Computed values

Formula, Space group, Case, Method, Remark, Result
F3In2, "C2/m, no. 12", "(001) biaxial strain, ε_∥ = +1.5%, ε_⊥ = 0", r2SCAN, -, computed E_g (direct) 2.294 eV
Al8IrPt4Rh, "P2/m, no. 10", -, PET-OMat-S (machine-learned potential), -, E_form -1.0 eV atom⁻¹
Au4LiSn, "F-43m, no. 216", -, r2SCAN, -, E_form -0.1 eV atom⁻¹
SSe3SnZr, -, "isolated sheet, uniaxial strain ε_yy = +2%, y in-plane and ⊥ shortest lattice vector", r2SCAN, -, strain-induced change in total energy 0.574 meV atom⁻¹; uniaxial stress (tension positive) 0.372 N/m
Cu2HgS4Ti, "I-42m, no. 121", -, PBE0, -, computed band gap 2.0 eV
HgO, P63mc, -, RPA@r2SCAN, doubtful: it includes the strain energy of another functional's geometry, total energy with respect to the NaCl-type structure 15.82 meV atom⁻¹
NbO7Y3, "Cmcm, no. 63", "(001) biaxial strain, ε_∥ = +2.4%, ε_⊥ = 0", HSE06, -, computed E_g (direct) 4.608 eV; hole effective mass m_h* harmonically averaged over directions 1.764 m0; strain-induced change in total energy 14.90 meV atom⁻¹; avg. in-plane stress (+ = tension) 7.191 GPa
Ag5Cu3, Amm2, +1.6% uniaxial strain along [010], r2SCAN-L, -, density of states within about 0.2 eV of the Fermi energy 0.267 states/eV per atom
F6GeMo, "R-3, no. 148", -, HSE06, -, net magnetization 0.2 μ_B/atom
AgBi2HgSr2, "P3m1, no. 156", "(0001) biaxial strain, ε = -1.5%", MS1, -, density of states within about 0.4 eV of the Fermi energy 0.244 states/eV per atom
C2GaSnV4, "P-6m2, no. 187", -, PBEsol, without LO-TO splitting, highest Γ-point phonon frequency 698 cm^-1
CN5Ti3W3, "P3m1, no. 156", -, OFR2, -, density of states within about 0.4 eV of the Fermi energy 0.445 states/eV per atom